Calculated properties

We ran r2SCAN meta-GGA on Zn$_8$Ni$_4$Y (space group I4/mmm) and found that its Drude plasma frequency is 5.08 eV, its RMS Fermi velocity is 5.38 ×10⁵ m/s, its λ × ρ$_0$ is 10.7 ×10⁻¹⁶ Ω m², its plasma frequency along the direction where it is lowest is 4.10 eV, its maximum Drude plasma frequency is 5.51 eV and its ρλ product along the best axis is 9.39 ×10⁻¹⁶ Ω m².

When TiZr$_2$ (space group Cmcm) is calculated with r2SCAN meta-GGA, the formation enthalpy is 0.05 eV atom⁻¹.

We ran r2SCAN meta-GGA on Ru$_4$V$_3$Ge (space group R$\bar{3}$m) (remark: metallic, and in good metals electrons carry most of the heat) and found that its K/μ is 2.27, its longitudinal sound velocity is 6.38 km s⁻¹, its shear sound velocity is 3.36 km s⁻¹, its average sound speed v$_{avg}$ is 3.76 km s⁻¹, its Debye temperature θ$_D$ is 471 K and its minimum phonon thermal conductivity is 1.3 W/(m·K).

When AgPd$_4$Sc (space group C2/m) is calculated with r2SCAN meta-GGA, the ⟨V$_{Bader}$⟩(Sc) is 10.0 Å3, the ⟨V$_{Bader}$⟩(Pd) is 17.3 Å3 and the ⟨V$_{Bader}$⟩(Ag) is 16.2 Å3.

When CuInZrSe3 (space group P21/m) is calculated with r2SCAN meta-GGA, the pressure derivative of the band gap is -133 meV/GPa, the computed volumetric deformation potential of the energy gap is 4.59 eV, the computed volume deformation potential of the minimum direct band gap is 4.00 eV and the K is 34.4 GPa.

When SnPu$_3$Na$_3$S$_8$ (space group R$\bar{3}$m) is calculated with r2SCAN meta-GGA, the computed bandgap is 0.00 eV.

We ran r2SCAN meta-GGA on Ni$_4$CoV$_3$ (space group I4/mmm) and found that its ε$_2$ at 3 eV excluding the intraband (Drude) term is 24 and its ε$_2$ at 5 eV excluding the intraband (Drude) term is 9.1.

We ran r²SCAN+rVV10 on SrCaMgSbP (space group Cmc21) and found that its stiffness coefficient c$_{11}$ is 91.4 GPa, its stiffness coefficient c$_{12}$ is 25.8 GPa, its stiffness coefficient c$_{13}$ is 32.9 GPa, its stiffness coefficient c$_{22}$ is 70.6 GPa, its stiffness coefficient c$_{23}$ is 23.5 GPa and its stiffness coefficient c$_{33}$ is 79.2 GPa.

When RbNiSe$_2$O$_8$ (space group R$\bar{3}$) is calculated with r²SCAN+U shifted to the HSE06 gap, the long-wavelength refractive index is 1.92, the optical permittivity ε$_{opt}$ is 3.68, the optical constant n at 589 nm is 2.10, the static electronic birefringence is 0.237, the birefringence at a wavelength of 589 nm is 0.410 and the direct-transition absorption onset at α = 1 × 10⁴ cm⁻¹ is 2.35 eV.

When Y3IrPt2In2Sn (space group Amm2) is calculated with r2SCAN meta-GGA, the stiffness coefficient c$_{11}$ is 133 GPa, the stiffness coefficient c$_{12}$ is 94.7 GPa, the stiffness coefficient c$_{13}$ is 99.3 GPa, the stiffness coefficient c$_{22}$ is 178 GPa, the stiffness coefficient c$_{23}$ is 85.9 GPa and the stiffness coefficient c$_{33}$ is 174 GPa.

When Th2MgRuTl (space group P21/m) is calculated with r2SCAN meta-GGA, the ⟨V$_{Bader}$⟩(Th) is 27.2 Å3, the ⟨V$_{Bader}$⟩(Mg) is 8.6 Å3, the ⟨V$_{Bader}$⟩(Ru) is 27.3 Å3 and the ⟨V$_{Bader}$⟩(Tl) is 41.9 Å3.

We ran r²SCAN+U+rVV10 on MnPbGe$_2$Cl$_8$ (space group P$\bar{1}$) and found that its shortest Ge–Cl distance is 2.36 Å, its shortest Mn–Cl distance is 2.48 Å and its shortest Pb–Cl distance is 2.86 Å.

We ran r2SCAN meta-GGA on BaCuSi2O6 (space group I41/acd) and found that its shortest Si–O distance is 1.61 Å, its shortest Cu–O distance is 1.93 Å and its shortest Ba–O distance is 2.68 Å.

We ran r2SCAN meta-GGA on Mn3S4 (space group Fd-3m) and found that its Mn 3d partial density of states at the Fermi level per eV per Mn atom is 0.44 and its S 3p partial density of states at the Fermi level per eV per S atom is 0.50.

We ran r2SCAN meta-GGA on Al$_3$AuCa (space group I4mm) and found that its ρλ product along the least favorable axis is 13.7 ×10⁻¹⁶ Ω m².

When Mg8Rh2Ga (space group C2/m) is calculated with r2SCAN meta-GGA, the main component V$_{zz}$ of the EFG tensor at Rh is 1.67 ×10²¹ V/m², the quadrupole asymmetry parameter for rhodium is 0.20, the main component V$_{zz}$ of the EFG tensor at Ga is 6.70 ×10²¹ V/m², the quadrupole asymmetry parameter for gallium is 0.64, the magnitude of the Ga quadrupole coupling constant is 27.7 MHz and the highest ν$_{NQR}$(Ga) is 14.8 MHz.

When KPb2Br5 (space group P21/c) is calculated with r²SCAN+rVV10 shifted to the HSE06 gap, the index of refraction for b-polarized light (589 nm) is 2.27, the 589 nm refractive index for polarization 39° off the c-axis is 2.28 and the RI at 589 nm (vibration direction 39° from a) is 2.29. Measurements on KPb2Br5 (P21/c) find a refractive index of 2.247 (monoclinic, at 630 nm, greatest principal value).

We ran r²SCAN shifted to the HSE06 gap on Rh$_2$Hf$_2$SbAs (space group Pm) and found that its long-wavelength refractive index is 3.82, its optical permittivity ε$_{opt}$ is 14.6, its optical constant n at 589 nm is 4.45, its static electronic birefringence is 0.004, its birefringence at a wavelength of 589 nm is 0.007 and its direct-transition absorption onset at α = 1 × 10⁴ cm⁻¹ is 1.38 eV.

We ran r²SCAN+rVV10 on In$_3$Te (space group Imma) and found that its ⟨V$_{Bader}$⟩(In) is 25.9 Å3 and its ⟨V$_{Bader}$⟩(Te) is 35.7 Å3.

When CsCl-type thallous chloride is calculated with r²SCAN shifted to the HSE06 gap+SOC, the long-wavelength refractive index is 2.33, the optical permittivity ε$_{opt}$ is 5.41, the optical constant n at 589 nm is 2.48, the direct-transition absorption onset at α = 1 × 10⁴ cm⁻¹ is 2.55 eV, the computed absorption onset relative to the band gap is 0.44 eV and the direct-transition absorption onset at α = 10 × 10⁴ cm⁻¹ is 3.80 eV. Measurements on it find a refractive index of 2.247 (cubic, at 589 nm) and an electronic permittivity of 5.1 (table mostly at 300 K).

When InMgNa$_2$ (space group F$\bar{4}$3m) is calculated with r2SCAN meta-GGA, the shortest Na–In distance is 3.20 Å and the shortest Na–Mg distance is 3.20 Å.

When SiAsS (space group P$\bar{1}$) is calculated with r²SCAN+rVV10, the stiffness coefficient c$_{24}$ is 3.9 GPa, the stiffness coefficient c$_{25}$ is -0.2 GPa, the stiffness coefficient c$_{26}$ is -0.6 GPa, the stiffness coefficient c$_{34}$ is 0.0 GPa, the stiffness coefficient c$_{35}$ is 3.1 GPa and the stiffness coefficient c$_{36}$ is 0.3 GPa.

When Cd$_2$PbCs$_2$Se$_4$ (space group C2/m) is calculated with r²SCAN+rVV10, the E(VB) − E(VB−1) is 0.69 eV.

When K2UWO6 (space group I4/mmm) is calculated with r²SCAN+U, the ab-plane hole mass is 3.2 m0.